Simulation summary

When AlP2 (Pa-3) is calculated with anisotropic Eliashberg theory in PBEsol, the critical temperature within the anisotropic Migdal–Eliashberg formalism is 2.7 K.
When CuCd (Pm-3m) is calculated with anisotropic Eliashberg theory in PBEsol, the critical temperature within the anisotropic Migdal–Eliashberg formalism is 0.0 K.
When CaRh2 (Fd-3m) is calculated with anisotropic Eliashberg theory in PBEsol, the critical temperature within the anisotropic Migdal–Eliashberg formalism is 16.0 K. In experiments on it, the superconducting temperature is 6.4 K (C15).
We ran anisotropic Eliashberg theory in PBEsol on NaCl-type yttrium monoselenide and found that its critical temperature within the anisotropic Migdal–Eliashberg formalism is 4.4 K. When it is measured, the superconducting temperature is 4 K (single crystal).
We ran anisotropic Eliashberg theory in PBEsol on CaLa5Sn2 (I4/mmm) and found that its critical temperature within the anisotropic Migdal–Eliashberg formalism is 3.6 K.
We ran anisotropic Eliashberg theory in PBEsol on B2 ScCu (Pm-3m) and found that its critical temperature within the anisotropic Migdal–Eliashberg formalism is 0.5 K. Experimentally, ScCu (Pm-3m) has a superconducting temperature of 0.47 K (CsCl type).
We ran anisotropic Eliashberg theory in PBEsol on LiBe2P2 (P-3m1) and found that its critical temperature within the anisotropic Migdal–Eliashberg formalism is 4.5 K.
When YbMgGa4 (P-6m2) is calculated with anisotropic Eliashberg theory in PBEsol, the critical temperature within the anisotropic Migdal–Eliashberg formalism is 0.0 K.
When AlB2-type BaGa2 (P6/mmm) is calculated with anisotropic Eliashberg theory in PBEsol, the critical temperature within the anisotropic Migdal–Eliashberg formalism is 2.5 K.
We ran anisotropic Eliashberg theory in PBEsol on MoGaB (Cmcm) and found that its critical temperature within the anisotropic Migdal–Eliashberg formalism is 0.0 K.
We ran anisotropic Eliashberg theory in PBEsol on Ti2MoB2 (P4/mbm) and found that its critical temperature within the anisotropic Migdal–Eliashberg formalism is 0.3 K.
When ThReAl (Imma) is calculated with anisotropic Eliashberg theory in PBEsol, the critical temperature within the anisotropic Migdal–Eliashberg formalism is 4.6 K.